Task: estimate the r²SCAN result for Au5Ag (space group Cmmm).
Answer: lowest optical phonon frequency at Γ (imaginary shown as negative) 60.21 cm⁻¹

Q: What does GGA-PBEsol give for GaAl2N3 (space group P4/nmm) (under biaxial strain of +1.2% in the (110) plane)?
A: The lowest optical phonon frequency at Γ (imaginary shown as negative) is 138.8 cm⁻¹, the lattice thermal conductivity at 300 K, averaged over x, y and z is 15.99 W/mK, the basal-plane (⊥ c) lattice thermal conductivity at T = 300 K is 18.26 W/mK, the lattice thermal conductivity in the c direction at 300 K is 11.44 W/mK and the mean phonon thermal conductivity κph at 300 K, excluding phonon-isotope scattering is 16.05 W/mK.

Q: What does DFT-LDA give for MnNbAl (space group P63/mmc) (remark: doubtful)?
A: The density of electronic states g(E) within roughly 0.2 eV on either side of the Fermi level is 0.838 states/eV per atom.

Task: estimate the HSE result for NbCuAg (space group P63/mmc).
Answer: bulk modulus K 155 GPa

Task: estimate the r²SCAN+rVV10 result for CrMn2Ni (space group Fm-3m) (remark: doubtful: it includes the strain energy of another functional's geometry).
Answer: ΔHf 0.23 eV per atom

Task: estimate the r²SCAN result for SrMo2Si2C (space group P4/mmm).
Answer: volume 16.5 Å³/atom

Q: What does DFT-LDA give for Sr2GaSi (space group Amm2)?
A: The density of electronic states g(E) within roughly 0.2 eV on either side of the Fermi level is 0.473 states/eV per atom and the avg. Fermi velocity vF is 2.899 10⁵ m/s.

Task: estimate the GGA-PBEsol result for MgHgS2 (space group P-4m2) (uniaxially strained by -3% along [100], zero transverse strain).
Answer: lowest optical phonon frequency at Γ (imaginary shown as negative) 42.64 cm⁻¹

Q: What does r²SCAN+SOC give for InGaS2Se (space group Cm)?
A: The volume is 25.2 Å³/atom.

Q: What does HISS give for NiPt5Fe2 (space group I4/mmm) (under biaxial strain of -3.6% in the (001) plane)?
A: The density of electronic states g(E) within roughly 0.2 eV on either side of the Fermi level is 0.300 states/eV per atom, the spin polarisation in the vicinity of the Fermi level is 9.83 %, the highest spin moment of any atom is 3.583 μ_B, the strain energy Es is 34.84 meV/atom and the ⟨σ∥⟩ (tension positive) is -11.78 GPa.

Q: What does GGA-PBEsol give for Ba4SeTe3 (space group Pmmm) (under 6 GPa) (remark: doubtful)?
A: The mean clamped-ion dielectric constant is 6.936 and the static refractive index n(0) averaged over directions is 2.634.

Task: estimate the PET-OMAD-S (machine-learned potential) result for Cd3MgS3Te (space group R3m).
Answer: elastic modulus C44 14.21 GPa, Voigt-Reuss-Hill Poisson ratio ν_VRH 0.360, longitudinal wave velocity of the polycrystalline aggregate 4.002 km/s, vt (polycrystal) 1.870 km/s and elastic Debye temperature θD 210.6 K